First-principles data

[PBEsol] iridium [#225], [001]-oriented step edge on the (110) face, no reconstruction, monolayer-high, from the (210) vicinal surface with 4.1 Å wide terraces: drop in ledge energy per repeat length on geometry optimization = 26 meV, number of missing neighbors within 3.25 Å per step period, in excess of those of the terraces = 1, period along the step edge = 3.84 Å, height of the surface step = 1.36 Å
[PBEsol] Pt [Fm-3m], A step (close-packed, with a square microfacet) on the (111) surface, unreconstructed, one layer high, from the vicinal (112) surface with terraces 6.4 Å wide: drop in ledge energy per repeat length on geometry optimization = 203 meV, number of missing neighbors within 3.32 Å per step period, in excess of those of the terraces = 2, period along the step edge = 2.77 Å, height of the surface step = 2.26 Å
[PBEsol] Ni [Fm-3m], step along [010] on the (100) surface, unreconstructed, one layer high, from the vicinal (301) surface with terraces 5.2 Å wide: drop in ledge energy per repeat length on geometry optimization = 53 meV, number of missing neighbors within 2.94 Å per step period, in excess of those of the terraces = 2, period along the step edge = 3.46 Å, height of the surface step = 1.73 Å